Q: What does scalar-relativistic r2SCAN give for the Ne–Re pair (neutral atoms, isolated) (lowest electronic state found)?
A: The energy of the next electron configuration found above the lowest at 1.3 Å separation is 0.71 eV, the energy of the next electron configuration found above the lowest at 1.4 Å separation is 0.73 eV, the energy of the next electron configuration found above the lowest at 1.5 Å separation is 0.62 eV, the energy of the next electron configuration found above the lowest at 1.6 Å separation is 0.16 eV and the energy of the next electron configuration found above the lowest at 1.8 Å separation is 0.81 eV.

Q: What does HSE06 on r2SCAN+rVV10 geometries give for sphalerite-structure GaN substituted with oxygen on 6.25% of the anion sites and compensating metal vacancies on 2.08% of the cation sites (stress-free, Ga47N45O3 cell) (remark: not checked against measurements)?
A: The ΔEv relative to wurtzite (anion alignment) is 0.08 eV and the conduction band edge position relative to the wurtzite conduction band edge, aligned at the anions is -0.18 eV.

Q: What does RPBE//rev-vdW-DF2 give for the reaction SiHCl2* → SiHCl* + Cl* on Ru/Si-terminated CsCl-type RuSi(110) (remark: not checked against measurements)?
A: The ΔE of reaction with adsorbates at infinite separation is 0.67 eV.

Task: estimate the r2SCAN+rVV10 result for layered hexagonal Al0.75Sc0.25N alloyed with Y (8.33% of the cation sublattice), flat layers imposed (clamped to the wurtzite phase's (0001) plane at -1% biaxial strain, one quasi-random Al32Sc12Y4N48 cell) (remark: the same calculation in HSE06 missed its lab check).
Answer: theoretical Eg (counting any defect levels) 1.87 eV

Task: estimate the RPBE-D3//r2SCAN+rVV10 result for HF on clean monoclinic HfO2(001) (coverage 0.95 per nm², reacted: split into F (on Hf) and H (on O), 1 F-H bond opened) (remark: not checked against measurements; the surface is metastable, as it has a lower form).
Answer: adsorption energy with surface reaction, referenced to the gas-phase molecule (exothermic negative) -2.61 eV

Task: estimate the DD-r2SCAN result for a F atom occupying an O lattice site adjacent to H in an interstitial position (F_{O}–H_{i}) in cubic Y2O3 (in its lowest form at each charge) (remark: not checked against measurements).
Answer: (0/1-) acceptor level above the valence band 6.09 eV, dε(0/-1)/dP, referenced to the VBM 14 meV/GPa and pressure coefficient of the (0/-1) transition level relative to the conduction band, as depth below the CBM 15 meV/GPa

Task: estimate the r2SCAN + T-matrix and Boltzmann transport result for a Se atom occupying a N lattice site (SeN) in β-Si3N4 in P63/m, no. 176 (2c (on the threefold axis) N site, charge +1, no free-carrier scattering, averaged over directions) (remark: this method missed its lab check on dopants that give free carriers; the defect's scattering is probably a little low; this method makes the pure crystal's conductivity far too high; a defect's relative effect may be much too large).
Answer: n_defect for a 10% reduction in κL at 300 K 3.6e+18 per cm³ and n_defect for a 50% reduction in κL at 300 K 6.4e+19 per cm³

Task: estimate the r2SCAN-D4//PBE0-D3(BJ) result for the gas-phase reaction cyclo[C(CH2CH3)CH2CH2CHCHCH] → cyclo[C(CH2CH3)CH2CHCHCHCH] + H (remark: not checked against measurements).
Answer: heat of reaction, ΔH, at 298 K 285.3 kJ mol⁻¹

Task: estimate the optB88-vdW//rev-vdW-DF2 result for cleavage of SiH3SiH2SiH2* into SiH3SiH2* and SiH2* on δ-Ni2Si(100) terminated by Ni (axis convention b < a < c) (remark: the same calculation in rev-vdW-DF2 missed its lab check; an adsorbate has partly split; only an estimate, as no saddle converged).
Answer: reaction barrier measured from the adsorbed reactant 0.75 eV

Task: estimate the HISS result for a near-interfacial Si DB (three back bonds to C) with added F in a stack of Al2O3 on (0001)-face 4H-SiC (0.9 Å into the 4H-SiC from interface 1, the Si face, (0001), of 4H-SiC against Al2O3) (remark: one site in one model; shallow levels aren't counted; a lower structure may be missing).
Answer: stable net charge throughout the forbidden gap of the 4H polytype of SiC 0.00 e

Q: What does ωB97M-V/C-PCM//B3LYP-D4 with no outer waters and a literature proton hydration energy give for the aqueous protolysis reaction [Al(H2O)6]³⁺ ⇄ [Al(OH)(H2O)5]²⁺ + H⁺ (remark: the same calculation in ωB97M-V/SMD missed its lab check)?
A: The dissociation constant (pKa, 25 °C) is -8.6.

Task: estimate the r2SCAN + T-matrix and Boltzmann transport result for W on C's site in 4H-SiC in P63mc (4H polytype, hexagonal (h) C site, neutral, W relaxed off the site, like an interstitial beside a vacancy, 1e20 defects/cm³, averaged over directions) (remark: this method missed its lab check).
Answer: lattice thermal conductivity at 300 K with defect scattering from the mass difference only 134 W m-1 K-1 and κ_lat at 300 K with the defect modeled as a pure force-constant perturbation 210 W m-1 K-1